Computed values

optB88-vdW//r2SCAN+rVV10 gives the reaction O-H* + HfCp2Cl2 → O-Hf(C5H5)2Cl* + HCl (HfCp2Cl2 = dichlorobis(cyclopentadienyl)hafnium) on amorphous SiO2 with 4.1 OH per nm² (1.45 nm² cell) (remark: r2SCAN+rVV10 missed its lab check on barriers; a lower path may exist; one patch of a glass that a learned potential made; the slab has a lower form) an apparent barrier (transition state vs. separated reactants) of -0.53 eV.